Simulation summary

PBEsol run on monoclinic V5Mo7 (#12) finished: volume = 14.3 Å³ per atom
r2SCAN+D4 run on triclinic Zn5TeS2Se2 (#1) finished: volume = 22.2 Å³ per atom
r2SCAN run on tetragonal ZrNi4P2 (#136) finished: volume = 12.0 Å³ per atom
r2SCAN run on monoclinic Cd3O2S (#9) finished: volume = 18.8 Å³ per atom